DFT results

crystal & space group & system & functional & remark & result \\
\hline
Al(hfac)(CH3)2 adsorbed on Rh(111) & - & hfac: hexafluoroacetylacetonate & optB88-vdW//rev-vdW-DF2 & the same calculation in rev-vdW-DF2 missed its lab check on binding energies; a bond is so stretched that an adsorbate may be little more than its pieces; some starts fell apart, so it may be short-lived & harmonic Gibbs free energy of adsorption at 10 Pa and 200 °C -0.98 eV; harmonic Gibbs free energy of adsorption at 10 Pa and 300 °C -0.64 eV; harmonic Gibbs free energy of adsorption at 10 Pa and 400 °C -0.30 eV \\
an isolated pair of neutral Be and Mg atoms & - & lowest electronic state found, relative to the separate atoms & scalar-relativistic MP2 & not checked against measurements; less sure, as one determinant describes the pair poorly & energy relative to the separated atoms at R = 1.4 Å 7.997 eV; energy relative to the separated atoms at R = 2.4 Å 0.606 eV; energy relative to the separated atoms at R = 2.6 Å 0.431 eV \\
PtSi & No. 62 & randomly placed Si atoms on Pt sites, 12.0 defects per 100 lattice sites, i.e. 24% of the Pt sublattice & DFT (PBEsol) & the perfect host distorts too; part may come from the host's own distortion; the lattice partly rebuilt itself on relaxing; a cell changed shape, which a film might not allow; not fully relaxed & rms displacement u_rms of atoms from their lattice sites 0.41 Å; largest principal strain against the perfect crystal at equal volume (in any cell, uncertain by up to 2 points) 6.1 % \\
alpha-Al₂O₃ & - & native aluminum interstitial (Alᵢ), most stable geometry for each charge state & r2SCAN meta-GGA & not checked against measurements & charge-state +1 relaxation volume, Fermi level pinned to the valence band edge 21.8 Å3; relaxation volume for q = +1, EF at the CBM 29.7 Å3; ∂E^f/∂ε_biax, (001) plane, tensile ε > 0, q = +1, EF = VBM -376 meV/%; dE_f/dε (uniaxial stress ∥ [100], tensile ε > 0, q = +1, EF = E_VBM) -133 meV/% \\
hcp Ru(0001) / 7.3 N atoms per nm² / CsCl-type NiAl(110) junction & - & bottom layer first, 13 lower to 7 upper surface cells, strain at most 1.1%, close-packed rows parallel & LAK + Landauer transport & the same calculation in r2SCAN missed its lab check on sharp joins of pure metals; an idealized interface; a lower structure may exist & ASR (area-specific resistance) 1.57 fΩ m²; mean electron reflection probability for incidence from the lower Ru 75.0 %; mean interface reflection probability for electrons from the upper NiAl 58.5 %; Landauer conductance per unit cross-sectional area 0.4248 ×10¹⁵ S/m² \\
non-crystalline In–Ga–Zn oxide with [In]:[Ga]:[Zn] = 1:2:1 & - & In atom (bonded to 5 O at 2.04 to 2.28 Å), defect-free, melt-quenched sample 3 & LAK on r2SCAN geometries & such values missed their lab check, which had only other elements; a learned potential made the glass & ¹¹⁵In C_Q 250 MHz \\
gaseous CH3NHCHCH2 & - & 10 Pa in 100 Pa N₂ & unimolecular rate theory on CCSD(T)//PBE0-D3(BJ) & the same calculation in ωB97M-V missed its lab check on main-group rates; faster routes may be missing & log k upper limit (base 10, k in s⁻¹) for total one-step unimolecular decomposition at 100 °C -22.7; log k upper limit (base 10, k in s⁻¹) for total one-step unimolecular decomposition at 200 °C -14.1; log k upper limit (base 10, k in s⁻¹) for total one-step unimolecular decomposition at 300 °C -8.5; log k upper limit (base 10, k in s⁻¹) for total one-step unimolecular decomposition at 400 °C -4.6; minimum possible temperature for the overall single-step unimolecular decomposition rate to reach 0.01 s⁻¹ 495 °C \\
amorphous In-Ga-Zn oxide (In:Ga:Zn = 2:2:1) & - & In atom (neighbours O at 2.07, 2.08, 2.11, 2.22, 2.34 and 2.62 Å; nearest metal In at 3.24 Å), defect-free, quenched sample 4 & r2SCAN ΔSCF & not checked against measurements; a learned potential made the glass & EB(In 3d) − ⟨EB(In 3d, defect-free film)⟩ 0.15 eV \\
the reaction Mo(N(CH3)2)4(g) + 2 SiH4(g) → MoSi2(s) + 4 CH3NCH2(g) + 6 H2(g) & - & - & r2SCAN+rVV10//rev-vdW-DF2 & this method missed its lab check, putting depositions too far uphill & E_elec(products) − E_elec(reactants) 1.88 eV; free energy of reaction, ΔGr, at 200 °C and a partial pressure of 1 bar for each gas -3.29 eV; free energy of reaction, ΔGr, at 300 °C and a partial pressure of 1 bar for each gas -4.20 eV; free energy of reaction, ΔGr, at 400 °C and a partial pressure of 1 bar for each gas -5.13 eV \\
atomic F on AlN(0001) with three OH and one H₂O per four top Al atoms & - & adsorbate loading of 1.00 per nm² & HSE06-D3//r2SCAN+rVV10 & not checked against measurements; the slab has an unscreened polarization field; the surface is metastable, as it has a lower form; a bond of the surface opens & adsorption energy E_ads (negative = exothermic) -1.77 eV; E_ads (vs. ½ F₂) -0.99 eV \\
amorphous Ga-Zn mixed oxide with a molar Ga-to-Zn ratio of 1:1 & - & O atom (bonded to 1 Ga and 3 Zn; 2.90 Å from the defect) at interstitial H (charge -1; as H on metal; nearest metals Ga at 1.6 Å, Ga at 2.2 Å, Ga at 3.0 Å, Zn at 3.1 Å and Zn at 3.3 Å) & HSE06 on r2SCAN geometries & such values missed their lab check; a learned potential made the glass; usually not the lowest form at this charge & NQCC C_Q for ¹⁷O 2.85 MHz \\
breaking of the silicon-silicon bond in SiH(SiH₃)₂-SiH₃ (a molecular model of silicon) by the F⁻ ion in water & - & microsolvated by 3 additional H2O, c(etchant) = 1 mol/L, direct path without an adduct & B3LYP-D4/C-PCM & this method missed its lab check & Gibbs free energy rise ΔG (25 °C, between the two barrier-defining points of ωB97M-V) 143.5 kJ/mol \\
a-Si₃N₄ slab terminated by NH₂ (4.3 nm⁻²) and NH (4.3 nm⁻²) & - & reaction [C5H7O2]* + Hf(NEtMe)4 → NEtMe* + [C5H7O2]Hf(NEtMe)3 (Hf(NEtMe)4 = tetrakis(ethylmethylamido)hafnium) at a full inhibitor layer of acetylacetone (enol) (bound by Hacac + NH2* → C5H7O2* + NH3; 3.4 per nm²), simulation cell cross-section 1.16 nm² & r2SCAN+rVV10 & not checked against measurements; from a constrained structure, not a true saddle; its edge-sharing tetrahedra may be unusually reactive; one patch of a glass that a learned potential made; other bonds change too; the slab has a lower form & ΔETS (vs. separated reactants) 4.98 eV; reaction barrier from the adsorbed state 5.88 eV \\
gas-phase reaction Rh(MeCp)(cod) + NH3 → Rh(NH2)(cod) + MeCpH & - & cod: 1,5-cyclooctadiene & r2SCAN-D4//PBE0-D3(BJ) & not checked against measurements & ΔH_298K for the reaction 199.6 kJ/mol \\
non-crystalline In–Ga–Zn oxide with [In]:[Ga]:[Zn] = 1:1:2 & - & Zn atom (bonded to 4 O at 1.85 to 2.38 Å), defect-free, melt-quenched sample 5 & LAK on r2SCAN geometries & such values missed their lab check; a learned potential made the glass & ⁶⁷Zn quadrupole coupling constant (C_Q) -40.4 MHz \\
Ru & No. 194 & Zn on Ru's site at the prismatic ⟨a⟩ edge dislocation, Burgers vector b = 1/3⟨11-20⟩, dislocation line ∥ [0001], glide plane (1-100), defect spacing along the line 8.5 Å & r2SCAN on PBEsol geometries & this method missed its lab check in other metals & dislocation binding energy Eb (Eb > 0 means attraction) 1.11 eV \\
SrIn₄ & No. 139 & after r2SCAN structural relaxation & r2SCAN with spin–orbit coupling & - & areal ballistic conductance for transport normal to the (001) plane 0.146 ×10¹⁵ S/m²; areal ballistic conductance for transport normal to the (100) plane 0.296 ×10¹⁵ S/m²; areal ballistic conductance for transport normal to the (110) plane 0.284 ×10¹⁵ S/m²; areal ballistic conductance for transport normal to the (101) plane 0.280 ×10¹⁵ S/m²; areal ballistic conductance for transport normal to the (111) plane 0.276 ×10¹⁵ S/m² \\
CH₂CCHCCH* on Ni/Si-terminated NiSi(111) & - & - & RPBE//rev-vdW-DF2 & the same calculation in rev-vdW-DF2 missed its lab check on binding energies & harmonic Gibbs free energy of adsorption at 10 Pa and 200 °C -1.52 eV; harmonic Gibbs free energy of adsorption at 10 Pa and 300 °C -1.19 eV; harmonic Gibbs free energy of adsorption at 10 Pa and 400 °C -0.87 eV \\
V_O in an W(110)/a-Al₂O₃/W(110) stack with 6.2 extra O atoms per nm² & - & in a-Al₂O₃, 3.8 Å from the outermost atomic plane of the electrode at interface 1, coordinated by 3 Al, 8.8×10¹³ cm⁻² & r2SCAN meta-GGA & one site in one model; only metastable here; includes a wider rearrangement of the stack; not checked against measurements & formation energy with the electron reservoir at the electrode Fermi level and O₂ molecules as the atomic reservoir 6.78 eV; oxygen scavenging energy of this site, with the O ending as an interstitial in the electrode interior (negative = favorable) 7.15 eV; segregation energy of this site's O to the nearer interface (negative = segregation favored) 2.37 eV \\
surface decomposition of CHNH* to CNH* + H* on the Al termination of Al₃Ta(110) & - & - & RPBE//rev-vdW-DF2 & - & Ea from the adsorbed reactant 1.72 eV \\
Ni₂Al₃(0001) slab & No. 164 & outer planes as cut: Al/Ni/Al/Ni at depths of 0.0/1.0/1.7/2.4 Å, axes: 4.0 × 4.0 × 4.9 Å & r2SCAN+rVV10//rev-vdW-DF2 & not checked against measurements & work function Φ 4.42 eV \\
zinc-blende SiGe & No. 216 & silicon–germanium divacancy (V_Si–V_Ge), an ordered alloy, charge -3, spin 1/2, about C1 symmetry, nucleus: Si with 4 Ge at 2.41 to 2.45 Å, 5.57 Å from the atom with the most spin & DD-PBE0 on HSE06 geometries & sensitive to the k-mesh; rough, as it's sensitive to the k-mesh; the isotropic part lacks core polarization & isotropic part of the ²⁹Si hyperfine tensor -19.0 MHz; A_dip(²⁹Si) (A∥ = A_iso + 2A_dip) -3.07 MHz \\
wurtzite Al₀.₇₅Sc₀.₂₅N with 4.17% Zn and 4.17% Si on the cation sublattice & - & zero stress, one Al₃₂Sc₁₂Si₂Zn₂N₄₈ special quasirandom structure (SQS) & r2SCAN+rVV10 & - & volume per cation 22.43 Å3; c/a axial ratio 1.555; mean u parameter 0.3903 \\
gaseous CF2I2 & - & name: difluorodiiodomethane & B2GP-PLYP-D3(BJ)//ωB97X-D3(BJ) & not checked against measurements & adiabatic IP (cation undergoes rearrangement) 9.44 eV; EA (vertical) 0.69 eV; adiabatic electron affinity 1.69 eV; vertical detachment energy (VDE) of the anion 2.63 eV \\